compound	space group	case	functional	remark	isotropic ¹¹⁹Sn hyperfine coupling a [MHz]	axial ¹¹⁹Sn hyperfine coupling b (A∥ = a + 2b) [MHz]
quartz (silicon dioxide)	No. 154	Hf_{Si}-Sn_{Si} complex, charge +1, spin 1/2, about C1 symmetry, nucleus: Sn with 4 O at 1.90 to 2.01 Å, part of the defect, 2.01 Å from the atom with the most spin	HSE06	the isotropic part lacks core polarization	400	13.3
rutile stannic oxide	No. 136	Tc_{Sn}, charge +1, spin 1, about C2h symmetry, nucleus: Sn with 6 O at 2.05 to 2.13 Å, 3.74 Å from the atom with the most spin, mean of 2 alike	r²SCAN on HSE06 geometries	the isotropic part lacks core polarization	-54.5	-2.71
zinc-blende gallium(III) arsenide	-	Sn_{As}, charge 0, spin 1/2, about C1 symmetry, nucleus: Sn with 4 Ga at 2.54 to 2.65 Å, part of the defect and with the most spin	DD-PBE0 on HSE06 geometries	probably depends on the cell's size; sensitive to the k-mesh; rough, as it's sensitive to the k-mesh; the isotropic part lacks core polarization	132	-192